Simulation summary

## Nb2Ta3TiC3 (No. 8), (001) biaxial strain, ε = +1%
r²SCAN results
volume: 14.0 Å³ per atom

## WTi3 (R-3m)
r²SCAN results
volume: 16.4 Å³ per atom